DFT results

* Sr3CaTi4O12 in Pm: HSE06 calculated band-gap energy (incl. SOC) 3.65 eV